First-principles data

When Au2LaY (No. 38) is calculated with DFT (r2SCAN), the formation energy is -0.91 eV per atom.
We ran DFT (r2SCAN) on Na2Tl (No. 164) and found that its formation energy is -0.11 eV per atom.